Compound; Case; Theory; Remark; Result
Σ3 (112)[1-10] STGB in fcc Ir; stretched perpendicular to the GB plane at 0 K, in-plane lattice parameters fixed, bicrystal of 32 sites, 2.7 Å minimum width, GBs 13 Å apart, energy cutoff of 450 eV, strain measured from the undoped bicrystal length, tension taken as positive; r²SCAN; -; normal stress (at 13.5% strain) 29.6 GPa
defect-free single crystal of face-centered cubic Cu; T = 0 K, pulled ⊥ (55-1), fixed transverse lattice, no shear, minimal cell (no slip possible), σ > 0 in tension; RPBE; -; "normal stress (at 18% strain) 15.5 GPa; normal stress (at 21% strain) 16.1 GPa; normal stress (at 24% strain) 16.5 GPa; normal stress (at 27% strain) 16.6 GPa; normal stress (at 30% strain) 16.6 GPa; normal stress (at 30.75% strain) 16.6 GPa"
the (11-21)[1-100] symmetric tilt grain boundary in hcp Ti; pulled along its normal at 0 K with the lateral lattice held, 36-site bicrystal 5.1 Å across at its narrowest with boundaries 13 Å apart, 520 eV cutoff, strain counted from the clean bicrystal's length, tension positive; r²SCAN; "a lower structure of the boundary may exist; the cell's two boundaries interact; not fully relaxed"; normal stress (at 36% strain) 12.3 GPa